Sr₂YGaS₅(100) slab in Cmc2₁, orthorhombic, outermost layer Sr₂YGaS₅, subsurface Sr₂YGaS₅, from the bulk band edges by HSE06 hybrid DFT → electron affinity 2.92 eV